Computed values

isolated Co atom on unsupported graphene with a divacancy whose rim has 4 C sites occupied by N, at its adsorption site by r2SCAN+rVV10 (remark: this method missed its lab check) → distance from the sheet's mid-plane 0.00 Å